{"formula": "Mn2CuAsSe4", "sg": "Cm", "xc": "DFT-PBEsol", "mean bond length between the As site and its 5 nearest neighbours [Å]": 2.811}